First-principles data

We ran r2SCAN meta-GGA on BaCa5Sr3Mg3 (Cmm2) and found that its average distance from Ca to its 13 nearest neighbors is 3.923 Å.